Simulation summary

InBi(001) on Ru(0001) by r2SCAN+rVV10 → work of interfacial separation 2.36 J m-2, shortest film–substrate distance 2.58 Å, work function of InBi minus that of Ru -0.693 eV
AgAlSe2(101) on monoclinic Ga2O3(100) by r2SCAN+rVV10 → work of interfacial separation 0.622 J m-2, shortest film–substrate distance 1.83 Å, interface dipole potential 1.15 eV
SnO2(100) on KZnF3(110) by r2SCAN+rVV10 → work of interfacial separation 1.63 J m-2, shortest film–substrate distance 1.93 Å, interface dipole potential 1.16 eV
In2AsP(001)/PtGe2 interface by r2SCAN with HSE06 band edges (remark: this method failed a lab check: a barrier's change between two contacts on one III–V crystal; this method failed a lab check: a barrier's change between two nitrides or other such compounds on Si or Ge) → n-type SBH 0.191 eV, p-type SBH 0.560 eV
Al(111)/Zn2V2O7(110) interface by r2SCAN+rVV10 with HSE06 band edges (remark: this method failed a lab check: a barrier's change between two metals on one substrate) → n-type SBH 0.346 eV, p-type SBH 3.11 eV
Hf3Te2(001) on Ga2AsP(001) [zincblende (100)] by r2SCAN+rVV10 (remark: this method failed a lab check: work of separation) → work of interfacial separation 0.326 J m-2
ScAs(100)/MgO(100) interface by r2SCAN+rVV10 with HSE06 band edges (remark: this method failed a lab check: a barrier's change between two metals on one substrate) → n-type SBH 3.68 eV, p-type SBH 3.01 eV
GaP(100) on TiP2S6(100) by r2SCAN+rVV10 → work of interfacial separation 0.678 J m-2, shortest film–substrate distance 2.14 Å, interface dipole potential 0.0459 eV
TiRu(111)/AgScSe2(0001) interface, coincidence cell 2 by r2SCAN+rVV10 with HSE06 band edges (remark: this method failed a lab check: a barrier's change between two metals on one substrate) → n-type SBH 0.259 eV, p-type SBH 1.09 eV
P-421c Pd4S(110) on Fm-3m LiF(100) by r2SCAN+rVV10 (remark: this method failed a lab check: work of separation) → work of interfacial separation 0.637 J m-2
hexagonal Si3N4(0001) on Bi2Te3(0001) by r2SCAN+rVV10 → work of interfacial separation 0.864 J m-2, shortest film–substrate distance 2.65 Å, interface dipole potential 1.67 eV
BaAu2O4(112)/InSb(110) heterojunction by r2SCAN+rVV10 with HSE06 band edges → VBO (BaAu2O4 − InSb) -1.73 eV, CBO (BaAu2O4 − InSb) 1.19 eV